Calculated properties

Compound  Space group  Method  DOS within ~0.2 eV of EF [states/eV per atom]
AuGaS2  R3m  PBE+D3(BJ)  0.227